DFT results

According to ωB97M-V//r2SCAN+rVV10, the reaction O-H* + Ru(tmm)(CO)3 → O-Ru(CO)3(tmm·H)* (Ru(tmm)(CO)3 = tricarbonyl(trimethylenemethane)ruthenium) at a full inhibitor layer of acetic acid (bound by AcOH + OH* → C2H3O2* + H2O; 3.4 per nm²), less one molecule per cell, on a-SiO2 slab with 4.1 surface OH per nm² (1.45 nm² cell) (remark: not checked against measurements; one patch of a glass that a learned potential made; the slab has a lower form) has a ΔE_TS (vs. separated reactants) of 0.73 eV, an activation energy E_a referenced to the adsorbed state of 1.42 eV, a ΔE_TS, inhibited minus uninhibited surface, each at its best site of 0.60 eV and a ΔE_rxn (separated reactants → adsorbed products) of -0.50 eV.